DFT results

With HSE, we obtain for ordered Mg0.5Zn0.5SiAs2 (space group I-4, no. 82) a cell volume per atom of 22.6 Å^3/atom. With HSE, we obtain for CdGa4Sb4Se (space group Cm) a cell volume per atom of 29.0 Å^3/atom.